First-principles data

B4SeS3 (space group P-3m1) by r2SCAN meta-GGA -> electronic permittivity by r2SCAN 5.65
NaCu(SO4)F (space group No. 15) by r2SCAN meta-GGA -> specific energy as a cathode for Na 652 Wh/kg